crystal & symmetry & method & effective mass of holes in the c direction [m_e] & hole eff. mass (a direction) [m_e] \\
\hline
cesium silver selenide CsAgSe & Cmcm & r2SCAN+rVV10 & 0.66 & 1.2 \\